Relaxed structures from a DFT study of Si on Ge's site at the perfect screw dislocation in Ge (Fd-3m)

They can include metastable forms and reference structures, such as a clean host or a free molecule. Learned potentials proposed many of the starting structures, and made any amorphous part.

The defect in the dipole's cell (Ge575Si), relaxed in r2SCAN:
576
Lattice="21.2816 -19.7002 2.0054 20.7081 19.7002 -2.014 0 0 16.0607" pbc="T T T"
Ge 30.173 10.25 -1.003
Ge 27.84 9.475 -0.771
Ge 13.868 6.905 -0.659
Ge 13.872 9.363 -0.724
Ge 25.524 6.194 -0.561
Ge 16.19 10.207 -0.583
Ge 23.176 10.286 -0.566
Ge 25.488 13.589 -0.606
Ge 18.555 6.139 -0.488
Ge 20.87 6.983 -0.478
Ge 20.858 9.443 -0.522
Ge 16.188 12.668 -0.548
Ge 23.167 12.747 -0.514
Ge 18.503 13.508 -0.471
Ge 18.589 3.681 -0.342
Ge 18.478 15.967 -0.334
Ge 20.783 16.822 -0.311
Ge 20.718 19.278 -0.054
Ge 14.191 -0.474 0.05
Ge 16.449 0.381 -0.032
Ge 40.812 0.405 0.005
Ge 5.838 0.471 0.086
Ge 30.068 0.556 0.29
Ge 25.751 -3.663 0.41
Ge 14.116 -2.938 0.374
Ge 5.715 2.92 0.374
Ge 36.063 3.622 0.406
Ge 33.744 2.756 0.533
Ge 28.069 -2.816 0.555
Ge 8.048 3.671 0.63
Ge 11.826 -6.296 0.748
Ge 11.836 -3.876 0.668
Ge 8.046 6.15 0.733
Ge 30.462 -6.97 0.871
Ge 31.35 6.969 0.88
Ge 10.36 9.421 1.011
Ge 31.359 9.43 0.953
Ge 9.473 -6.989 1.085
Ge 10.361 6.953 1.091
Ge 32.776 -6.166 1.23
Ge 28.999 6.27 1.219
Ge 12.697 10.195 1.237
Ge 32.775 -3.686 1.333
Ge 29.005 3.847 1.324
Ge 26.678 10.288 1.286
Ge 26.675 12.757 1.348
Ge 7.064 -2.775 1.44
Ge 12.754 2.799 1.405
Ge 15.052 6.109 1.399
Ge 17.363 9.403 1.442
Ge 24.351 9.471 1.423
Ge 15.013 13.484 1.447
Ge 22.043 6.168 1.538
Ge 17.372 6.943 1.493
Ge 24.359 7.012 1.457
Ge 19.68 10.244 1.485
Ge 19.669 12.703 1.531
Ge 21.983 13.546 1.52
Ge 4.75 -3.642 1.564
Ge 35.108 -2.937 1.589
Ge 26.715 2.92 1.592
Ge 15.072 3.647 1.551
Ge 10.755 -0.567 1.674
Ge 19.762 2.858 1.702
Ge 22.069 3.708 1.677
Ge 21.95 16.004 1.665
Ge 34.984 -0.489 1.879
Ge 26.633 0.456 1.913
Ge 17.541 -0.453 2.037
Ge 24.375 -0.399 1.995
Ge 2.292 0.439 1.989
Ge 12.972 0.371 1.964
Ge 19.843 0.404 1.982
Ge 37.302 0.375 1.987
Ge 6.974 -0.34 2.116
Ge 20.038 -16.84 2.277
Ge 22.344 -15.984 2.298
Ge 22.235 -3.699 2.304
Ge 17.595 -2.91 2.278
Ge 24.541 -2.844 2.347
Ge 22.32 -13.526 2.434
Ge 19.954 -7.002 2.44
Ge 22.268 -6.157 2.45
Ge 15.287 -3.755 2.384
Ge 37.253 2.823 2.358
Ge 4.544 3.741 2.388
Ge 17.653 -12.767 2.478
Ge 24.635 -12.685 2.511
Ge 17.646 -10.305 2.529
Ge 24.633 -10.224 2.545
Ge 19.964 -9.462 2.485
Ge 15.3 -6.213 2.524
Ge 15.332 -13.61 2.571
Ge 26.955 -6.921 2.62
Ge 10.625 -2.893 2.614
Ge 12.985 -9.498 2.736
Ge 26.95 -9.38 2.686
Ge 12.988 -7.047 2.742
Ge 29.31 -3.652 2.691
Ge 32.505 3.628 2.672
Ge 29.293 -6.126 2.814
Ge 9.201 3.007 2.764
Ge 32.537 6.101 2.807
Ge 30.099 0.629 2.935
Ge 9.103 0.597 3.048
Ge 30.175 10.265 3.018
Ge 33.982 -7.051 3.235
Ge 8.299 -6.131 3.163
Si 30.196 2.995 3.2
Ge 11.55 6.115 3.171
Ge 8.315 -3.656 3.284
Ge 11.553 3.644 3.315
Ge 27.846 7.019 3.286
Ge 13.865 9.401 3.299
Ge 27.845 9.479 3.273
Ge 31.618 -2.884 3.36
Ge 13.873 6.934 3.364
Ge 16.191 10.215 3.434
Ge 23.173 10.277 3.447
Ge 25.484 13.577 3.396
Ge 18.548 6.131 3.525
Ge 25.525 6.2 3.461
Ge 20.864 6.976 3.533
Ge 20.855 9.436 3.49
Ge 16.181 12.674 3.467
Ge 23.166 12.737 3.498
Ge 18.496 13.517 3.546
Ge 36.283 -3.757 3.592
Ge 3.545 -2.838 3.633
Ge 16.265 2.819 3.618
Ge 25.541 3.742 3.59
Ge 38.59 -2.912 3.696
Ge 23.236 2.893 3.708
Ge 18.577 3.671 3.669
Ge 18.471 15.977 3.686
Ge 20.776 16.827 3.709
Ge 38.535 -0.454 3.937
Ge 27.973 -0.334 3.863
Ge 3.379 -0.393 3.986
Ge 21.004 -0.421 4.022
Ge 16.31 0.372 3.989
Ge 23.287 0.439 3.99
Ge 33.966 0.372 4.016
Ge 40.836 0.402 3.991
Ge 20.694 19.28 3.99
Ge 13.99 -0.489 4.099
Ge 5.637 0.459 4.067
Ge 23.521 -16.808 4.277
Ge 18.859 -16.028 4.32
Ge 18.763 -3.732 4.303
Ge 21.069 -2.877 4.279
Ge 31.746 -0.558 4.302
Ge 18.788 -6.191 4.441
Ge 25.745 -3.637 4.422
Ge 14.113 -2.938 4.388
Ge 5.712 2.922 4.392
Ge 36.058 3.645 4.428
Ge 18.832 -13.567 4.463
Ge 25.807 -13.502 4.521
Ge 21.149 -12.721 4.453
Ge 21.141 -10.259 4.495
Ge 23.46 -9.416 4.537
Ge 16.474 -7.032 4.519
Ge 23.454 -6.953 4.484
Ge 28.063 -2.772 4.538
Ge 14.159 -12.794 4.627
Ge 16.476 -9.492 4.553
Ge 25.774 -6.106 4.581
Ge 11.78 -3.688 4.644
Ge 33.738 2.8 4.573
Ge 28.129 -12.686 4.696
Ge 14.16 -10.336 4.693
Ge 28.13 -10.229 4.709
Ge 11.781 -6.167 4.749
Ge 7.992 3.86 4.686
Ge 8.001 6.28 4.764
Ge 30.466 -6.984 4.892
Ge 31.355 6.951 4.883
Ge 30.458 -9.445 4.965
Ge 10.365 9.43 5.027
Ge 31.356 9.417 4.962
Ge 9.466 -6.968 5.111
Ge 10.357 6.969 5.1
Ge 32.821 -6.293 5.227
Ge 29.045 6.138 5.236
Ge 32.83 -3.871 5.304
Ge 29.067 3.653 5.301
Ge 12.693 10.214 5.282
Ge 26.66 10.314 5.299
Ge 7.075 -2.817 5.421
Ge 15.051 6.092 5.411
Ge 24.345 9.471 5.44
Ge 26.658 12.77 5.368
Ge 12.765 2.761 5.452
Ge 17.371 6.937 5.509
Ge 24.349 7.011 5.473
Ge 17.364 9.4 5.456
Ge 19.683 10.242 5.498
Ge 19.674 12.703 5.541
Ge 15.015 13.486 5.472
Ge 21.991 13.55 5.531
Ge 4.756 -3.662 5.565
Ge 35.111 -2.939 5.602
Ge 26.725 2.92 5.594
Ge 15.081 3.624 5.57
Ge 22.035 6.172 5.551
Ge 9.072 0.551 5.69
Ge 19.754 2.859 5.713
Ge 22.06 3.714 5.688
Ge 21.961 16.01 5.675
Ge 35.185 -0.476 5.928
Ge 26.833 0.472 5.892
Ge 17.535 -0.456 6.002
Ge 6.857 -0.388 5.98
Ge 24.513 -0.389 6.002
Ge 19.818 0.404 5.97
Ge 37.443 0.376 6.008
Ge 12.855 0.326 6.128
Ge 2.287 0.436 6.057
Ge 20.045 -16.844 6.285
Ge 22.351 -15.994 6.308
Ge 22.247 -3.688 6.323
Ge 17.587 -2.911 6.284
Ge 22.326 -13.534 6.447
Ge 15.282 -3.761 6.402
Ge 24.56 -2.835 6.373
Ge 37.272 2.82 6.36
Ge 4.54 3.74 6.401
Ge 17.656 -12.756 6.496
Ge 24.641 -12.691 6.526
Ge 17.65 -10.296 6.546
Ge 19.968 -9.454 6.503
Ge 19.96 -6.994 6.459
Ge 15.3 -6.219 6.53
Ge 22.276 -6.148 6.467
Ge 15.337 -13.595 6.598
Ge 24.633 -10.232 6.559
Ge 26.95 -6.95 6.628
Ge 9.202 2.875 6.631
Ge 12.978 -9.497 6.72
Ge 26.958 -9.416 6.693
Ge 12.978 -7.037 6.705
Ge 29.271 -3.659 6.676
Ge 32.508 3.638 6.713
Ge 29.273 -6.131 6.821
Ge 10.627 -3.021 6.778
Ge 32.523 6.113 6.83
Ge 31.719 -0.613 6.943
Ge 30.173 10.251 7.027
Ge 10.726 -0.611 7.063
Ge 8.278 -6.127 7.189
Ge 31.623 -3.023 7.228
Ge 11.53 6.11 7.178
Ge 27.839 7.022 7.245
Ge 33.975 -7.028 7.301
Ge 8.276 -3.657 7.332
Ge 11.513 3.636 7.299
Ge 13.872 9.364 7.306
Ge 27.84 9.474 7.253
Ge 30.195 2.875 7.362
Ge 13.868 6.906 7.371
Ge 16.19 10.207 7.448
Ge 25.488 13.589 7.424
Ge 18.555 6.139 7.543
Ge 25.525 6.194 7.467
Ge 20.858 9.443 7.508
Ge 23.176 10.286 7.464
Ge 16.188 12.668 7.482
Ge 23.167 12.747 7.517
Ge 36.278 -3.757 7.605
Ge 3.567 -2.841 7.638
Ge 16.283 2.827 7.645
Ge 25.546 3.737 7.601
Ge 20.87 6.983 7.552
Ge 18.503 13.508 7.559
Ge 38.583 -2.909 7.722
Ge 23.236 2.893 7.71
Ge 18.589 3.682 7.689
Ge 18.477 15.967 7.696
Ge 20.783 16.822 7.719
Ge 33.848 0.323 7.878
Ge 38.53 -0.456 8.006
Ge 3.519 -0.392 8.008
Ge 20.982 -0.421 8.009
Ge 27.852 -0.388 8.027
Ge 16.449 0.381 7.998
Ge 23.283 0.436 7.955
Ge 40.812 0.405 8.035
Ge 20.717 19.278 7.977
Ge 14.191 -0.474 8.08
Ge 5.838 0.472 8.116
Ge 23.514 -16.806 8.304
Ge 18.869 -16.022 8.328
Ge 18.756 -3.726 8.314
Ge 21.062 -2.875 8.29
Ge 30.068 0.552 8.314
Ge 25.751 -3.663 8.441
Ge 14.115 -2.938 8.404
Ge 5.714 2.921 8.405
Ge 36.072 3.624 8.432
Ge 18.839 -13.564 8.474
Ge 25.809 -13.501 8.546
Ge 21.153 -12.721 8.463
Ge 21.143 -10.262 8.508
Ge 16.466 -7.03 8.535
Ge 23.451 -6.961 8.499
Ge 18.781 -6.186 8.454
Ge 14.148 -12.775 8.646
Ge 16.473 -9.489 8.57
Ge 23.46 -9.42 8.55
Ge 25.772 -6.125 8.593
Ge 28.069 -2.816 8.586
Ge 33.758 2.758 8.557
Ge 14.146 -10.306 8.707
Ge 11.836 -3.876 8.699
Ge 8.047 3.671 8.66
Ge 28.123 -12.665 8.763
Ge 28.126 -10.211 8.756
Ge 11.826 -6.296 8.778
Ge 8.046 6.15 8.763
Ge 30.462 -6.969 8.901
Ge 31.351 6.97 8.909
Ge 30.463 -9.437 8.982
Ge 10.36 9.421 9.041
Ge 31.359 9.432 8.983
Ge 9.473 -6.988 9.115
Ge 10.361 6.954 9.122
Ge 28.998 6.277 9.243
Ge 32.776 -6.166 9.26
Ge 28.989 3.857 9.316
Ge 12.697 10.195 9.267
Ge 26.679 10.286 9.314
Ge 32.775 -3.686 9.363
Ge 12.755 2.8 9.436
Ge 15.052 6.109 9.429
Ge 26.676 12.755 9.377
Ge 7.064 -2.775 9.47
Ge 17.373 6.943 9.523
Ge 24.36 7.011 9.486
Ge 17.363 9.403 9.473
Ge 24.352 9.471 9.453
Ge 19.68 10.244 9.515
Ge 15.013 13.484 9.478
Ge 21.983 13.546 9.55
Ge 4.75 -3.642 9.594
Ge 35.108 -2.938 9.62
Ge 26.71 2.92 9.616
Ge 15.073 3.647 9.582
Ge 22.044 6.168 9.567
Ge 19.669 12.702 9.561
Ge 10.755 -0.567 9.705
Ge 19.765 2.858 9.731
Ge 22.073 3.708 9.705
Ge 21.95 16.003 9.695
Ge 34.984 -0.489 9.909
Ge 26.633 0.456 9.941
Ge 24.375 -0.398 10.024
Ge 2.291 0.439 10.02
Ge 12.972 0.371 9.995
Ge 19.844 0.404 10.013
Ge 37.302 0.375 10.017
Ge 17.542 -0.452 10.067
Ge 6.974 -0.34 10.147
Ge 20.037 -16.84 10.305
Ge 22.344 -15.985 10.328
Ge 22.236 -3.699 10.334
Ge 17.595 -2.91 10.309
Ge 15.288 -3.755 10.414
Ge 24.541 -2.844 10.377
Ge 37.255 2.824 10.388
Ge 4.543 3.74 10.419
Ge 22.32 -13.526 10.464
Ge 17.656 -12.765 10.508
Ge 24.635 -12.685 10.541
Ge 19.965 -9.461 10.515
Ge 19.954 -7.001 10.47
Ge 22.269 -6.157 10.48
Ge 15.335 -13.607 10.6
Ge 17.647 -10.304 10.559
Ge 24.633 -10.224 10.575
Ge 15.301 -6.212 10.554
Ge 10.625 -2.893 10.645
Ge 26.95 -9.38 10.716
Ge 26.955 -6.922 10.651
Ge 29.31 -3.653 10.723
Ge 32.546 3.64 10.693
Ge 12.985 -9.497 10.767
Ge 12.988 -7.046 10.772
Ge 29.293 -6.126 10.844
Ge 9.201 3.008 10.794
Ge 32.545 6.109 10.835
Ge 30.098 0.594 10.957
Ge 30.176 10.265 11.048
Ge 9.103 0.597 11.078
Ge 8.3 -6.131 11.194
Ge 30.195 3.004 11.242
Ge 11.55 6.115 11.201
Ge 33.981 -7.051 11.265
Ge 8.315 -3.656 11.314
Ge 11.553 3.644 11.346
Ge 27.846 7.018 11.315
Ge 13.865 9.4 11.329
Ge 27.846 9.478 11.302
Ge 31.62 -2.89 11.392
Ge 13.873 6.934 11.394
Ge 25.485 13.574 11.426
Ge 25.524 6.2 11.491
Ge 20.856 9.435 11.52
Ge 16.191 10.215 11.464
Ge 23.174 10.276 11.477
Ge 16.181 12.674 11.498
Ge 23.166 12.737 11.528
Ge 36.282 -3.757 11.623
Ge 16.267 2.819 11.648
Ge 25.543 3.743 11.619
Ge 18.549 6.131 11.555
Ge 20.865 6.976 11.563
Ge 18.496 13.516 11.577
Ge 38.589 -2.912 11.727
Ge 3.545 -2.838 11.664
Ge 23.239 2.893 11.738
Ge 18.58 3.671 11.699
Ge 18.471 15.977 11.716
Ge 20.776 16.826 11.74
Ge 27.969 -0.343 11.893
Ge 38.534 -0.454 11.968
Ge 3.379 -0.394 12.017
Ge 16.311 0.372 12.019
Ge 23.289 0.439 12.021
Ge 33.965 0.371 12.045
Ge 40.835 0.402 12.022
Ge 20.694 19.28 12.02
Ge 13.991 -0.489 12.13
Ge 21.006 -0.421 12.052
Ge 5.637 0.459 12.098
Ge 23.52 -16.808 12.308
Ge 18.764 -3.731 12.334
Ge 21.07 -2.876 12.309
Ge 31.749 -0.567 12.335
Ge 18.861 -16.028 12.35
Ge 14.113 -2.937 12.419
Ge 5.712 2.922 12.422
Ge 18.832 -13.567 12.493
Ge 21.149 -12.721 12.483
Ge 21.14 -10.26 12.525
Ge 16.475 -7.029 12.549
Ge 23.452 -6.955 12.514
Ge 18.789 -6.189 12.471
Ge 25.742 -3.642 12.452
Ge 36.066 3.645 12.461
Ge 25.807 -13.503 12.552
Ge 16.479 -9.489 12.583
Ge 23.459 -9.417 12.567
Ge 25.772 -6.109 12.611
Ge 28.059 -2.778 12.569
Ge 33.747 2.8 12.605
Ge 14.165 -12.788 12.657
Ge 28.128 -12.687 12.726
Ge 14.164 -10.332 12.724
Ge 28.129 -10.229 12.74
Ge 11.78 -3.688 12.675
Ge 7.991 3.86 12.716
Ge 11.782 -6.167 12.78
Ge 8.001 6.28 12.794
Ge 30.466 -6.985 12.922
Ge 31.357 6.95 12.913
Ge 30.458 -9.446 12.996
Ge 31.357 9.417 12.992
Ge 9.467 -6.968 13.141
Ge 10.356 6.969 13.13
Ge 10.365 9.43 13.057
Ge 32.821 -6.296 13.259
Ge 32.831 -3.876 13.337
Ge 29.042 6.151 13.272
Ge 12.693 10.213 13.313
Ge 26.661 10.311 13.332
Ge 29.044 3.673 13.378
Ge 15.051 6.092 13.442
Ge 26.659 12.768 13.399
Ge 7.075 -2.817 13.451
Ge 12.765 2.761 13.483
Ge 17.372 6.937 13.539
Ge 24.35 7.011 13.504
Ge 17.364 9.4 13.486
Ge 24.345 9.471 13.47
Ge 19.683 10.242 13.528
Ge 15.016 13.485 13.502
Ge 4.756 -3.664 13.595
Ge 35.11 -2.939 13.633
Ge 26.712 2.92 13.633
Ge 15.082 3.624 13.6
Ge 22.036 6.171 13.582
Ge 19.674 12.703 13.571
Ge 21.991 13.549 13.561
Ge 9.072 0.55 13.72
Ge 19.757 2.859 13.744
Ge 22.064 3.713 13.72
Ge 21.961 16.01 13.705
Ge 26.835 0.472 13.923
Ge 17.537 -0.456 14.032
Ge 35.184 -0.476 13.959
Ge 6.857 -0.389 14.011
Ge 24.515 -0.39 14.033
Ge 19.82 0.404 14.001
Ge 37.442 0.376 14.04
Ge 2.287 0.436 14.088
Ge 12.855 0.326 14.159
Ge 20.044 -16.844 14.317
Ge 22.35 -15.995 14.34
Ge 17.587 -2.91 14.315
Ge 15.283 -3.76 14.432
Ge 22.247 -3.689 14.353
Ge 24.559 -2.836 14.404
Ge 37.272 2.82 14.396
Ge 4.54 3.74 14.432
Ge 22.326 -13.534 14.478
Ge 17.657 -12.755 14.527
Ge 19.968 -9.454 14.533
Ge 19.96 -6.994 14.489
Ge 22.276 -6.149 14.498
Ge 15.338 -13.595 14.629
Ge 24.641 -12.692 14.556
Ge 17.65 -10.295 14.577
Ge 24.632 -10.233 14.59
Ge 15.3 -6.218 14.561
Ge 26.958 -9.417 14.724
Ge 12.979 -7.036 14.736
Ge 26.949 -6.951 14.658
Ge 29.27 -3.662 14.707
Ge 9.202 2.874 14.661
Ge 32.506 3.638 14.742
Ge 12.979 -9.497 14.75
Ge 10.627 -3.021 14.808
Ge 29.273 -6.133 14.852
Ge 32.523 6.112 14.862
Ge 31.718 -0.614 14.978
Ge 10.726 -0.611 15.093
Ge 8.279 -6.127 15.22
Ge 11.53 6.11 15.208
Ge 33.976 -7.029 15.333
Ge 31.621 -3.025 15.259
Ge 11.513 3.636 15.329
Ge 27.838 7.022 15.284
Ge 8.276 -3.658 15.363
Ge 30.196 2.879 15.412
Ge 36.278 -3.758 15.636
Ge 25.544 3.737 15.642
Ge 3.567 -2.842 15.668
Ge 16.283 2.827 15.675
Ge 23.235 2.892 15.746
Ge 38.583 -2.91 15.753
Ge 33.846 0.323 15.91
Ge 38.53 -0.456 16.037
Ge 3.52 -0.393 16.038
Ge 20.982 -0.421 16.04
Ge 23.284 0.435 15.986
Ge 27.853 -0.387 16.059
Ge 23.514 -16.806 16.334
Ge 18.756 -3.726 16.345
Ge 21.062 -2.875 16.32
Ge 18.869 -16.022 16.362
Ge 18.838 -13.565 16.506
Ge 21.153 -12.721 16.494
Ge 21.143 -10.262 16.538
Ge 23.451 -6.961 16.53
Ge 18.781 -6.186 16.485
Ge 25.809 -13.501 16.576
Ge 16.473 -9.49 16.6
Ge 23.46 -9.42 16.581
Ge 16.466 -7.03 16.566
Ge 25.771 -6.125 16.624
Ge 14.147 -12.776 16.677
Ge 14.145 -10.307 16.737
Ge 28.123 -12.665 16.793
Ge 28.126 -10.211 16.786
Ge 30.463 -9.437 17.012
